| formula | space group | case | functional | remark | result |
|---|---|---|---|---|---|
| tetragonal potassium niobate | - | Ca$_{K}$, 25% Ca | WC | doubtful | net spin magnetic moment per cell 0.000 μ_B; largest atomic spin magnetic moment 0.000 μ_B |
| Ge$_{15}$Si | No. 8 | V$_{Ge}$[0] (site 13 of 15), 64-atom cell | r2SCAN meta-GGA | - | mean radial shift ⟨Δr⟩ of the defect's first neighbours (negative if inward) -0.361 Å; maximum host-atom displacement 0.414 Å |